Simulation summary

[HSE12+SOC] BaZn2AlSn [I4mm], (100) face, 4.6 Å film: computed bandgap = 0.00 eV
[DFT-r2SCAN] MgLaYAg [P4mm], (110) surface, 7.9 Å film: computed bandgap = 0.00 eV
[DFT-HSE06] KNa3O2 [Imma]: computed bandgap = 2.24 eV
[r²SCAN+rVV10] CsRbK2Sr4Bi4 [I4mm]: computed bandgap = 0.99 eV
[N12] Zr6Ga2Al, slab cut parallel to the (10-10) plane, about 13 Å thick (on the ordered crystal's own axes), with Zn for the outermost Ga: computed bandgap = 0.00 eV
[HISS] Ti2Bi [I4/mmm]: computed bandgap = 0.00 eV
[RS-DDH] La2YGa3N6 [C2]: computed bandgap = 3.73 eV
[HSEsol] Cd4HgSe2Te3 [R3m], (010) face, 9.0 Å film: computed bandgap = 1.86 eV
[DFT-HSE06] PtNi2Sn4 [R-3m], (10-11) face, 10.7 Å film: computed bandgap = 0.00 eV
[DFT-HSE06] Mg2Sn2GeO8 [C2/m], (100) surface, 5.0 Å film: computed bandgap = 4.59 eV
[DFT-r2SCAN] Ta5Sn, slab cut parallel to the (010) plane, about 14 Å thick ({110} on the underlying cubic axes), with V for the outermost Ta: computed bandgap = 0.00 eV
[rev-vdW-DF2] LaWN2 [C2/m]: computed bandgap = 0.00 eV